Computed values

Rb2LiVO4 (space group Cmc21) by r2SCAN shifted to the HSE06 gap => RI at 589 nm (along a) 1.77, index of refraction for b-polarized light (589 nm) 1.76, refractive index along the c axis at 589 nm 1.78
RaMnO3 (space group P63/mmc, #194) by r2SCAN+U shifted to the HSE06 gap => ordinary index no at 589 nm (E ⊥ c) 2.14, refractive index along the c axis at 589 nm 2.41
Tl2SnAs2O6 (space group P-3m1, #164) by r2SCAN+rVV10 shifted to the HSE06 gap => ordinary index no at 589 nm (E ⊥ c) 2.16, refractive index along the c axis at 589 nm 2.31
RbUOSe2 (space group P21/m) by r2SCAN+rVV10 shifted to the HSE06 gap => n(589 nm) at 23° from the a axis 2.06, refractive index n for 589 nm light polarised at 39° to the c axis 2.24, index of refraction for b-polarized light (589 nm) 2.44
SrAl2Cm2O7 (space group I4/mmm) by r2SCAN shifted to the HSE06 gap => ordinary index no at 589 nm (E ⊥ c) 2.02, refractive index along the c axis at 589 nm 2.03
CsAlTe3 (space group P21/c, #14) by r2SCAN+rVV10 shifted to the HSE06 gap => n(589 nm) at 16° from the a axis 2.47, index of refraction for b-polarized light (589 nm) 2.70, refractive index n for 589 nm light polarised at 29° to the c axis 2.98
Mg3CoBr8 (space group R-3m, #166) by r2SCAN+U+rVV10 shifted to the HSE06 gap => ordinary index no at 589 nm (E ⊥ c) 1.91, refractive index along the c axis at 589 nm 1.87
K3Ga3As4 (space group Pnna, #52) by r2SCAN+rVV10 shifted to the HSE06 gap => RI at 589 nm (along a) 3.55, index of refraction for b-polarized light (589 nm) 3.13, refractive index along the c axis at 589 nm 3.48
Ba3Al2As4 (space group Pnma, #62) by r2SCAN+rVV10 shifted to the HSE06 gap => RI at 589 nm (along a) 3.41, index of refraction for b-polarized light (589 nm) 3.49, refractive index along the c axis at 589 nm 3.40
FeUO4 (space group Pca21, #29) by r2SCAN+U shifted to the HSE06 gap => RI at 589 nm (along a) 2.61, index of refraction for b-polarized light (589 nm) 2.51, refractive index along the c axis at 589 nm 2.40
Tl3SnV2F9 (space group P-3m1, #164) by r2SCAN+U shifted to the HSE06 gap => ordinary index no at 589 nm (E ⊥ c) 2.01, refractive index along the c axis at 589 nm 2.02
InGa2N3 (space group Cmc21, #36) by r2SCAN shifted to the HSE06 gap => RI at 589 nm (along a) 2.56, index of refraction for b-polarized light (589 nm) 2.56, refractive index along the c axis at 589 nm 2.57
KAgHfF6 (space group P312, #149) by r2SCAN shifted to the HSE06 gap => ordinary index no at 589 nm (E ⊥ c) 1.46, refractive index along the c axis at 589 nm 1.44
BaBi2Mo4O16 (space group C2/c, #15) by r2SCAN shifted to the HSE06 gap => index of refraction for b-polarized light (589 nm) 2.27, refractive index n for 589 nm light polarised at 24° to the c axis 2.28, n(589 nm) at 26° from the a axis 2.32
SrMnSnBr6 (space group P-31c) by r2SCAN+U+rVV10 shifted to the HSE06 gap => ordinary index no at 589 nm (E ⊥ c) 2.16, refractive index along the c axis at 589 nm 2.12
hexagonal WO3 (space group P63/mcm, #193) by r2SCAN shifted to the HSE06 gap => ordinary index no at 589 nm (E ⊥ c) 2.26, refractive index along the c axis at 589 nm 2.43; vs expt.: WO3 (P21/c): refractive index 2.5 (single crystal, 298 K, mean of principal indices, modified Chaulnes method)